r2SCAN predicts that Al$_{3}$Cu$_{2}$Ni (space group P4/mmm, No. 123) has a V/N of 12 Å3/atom.

r2SCAN predicts that GaGe$_{3}$Ni$_{4}$Y$_{2}$ (space group P$\bar{4}$m2, No. 115) has a V/N of 16 Å3/atom.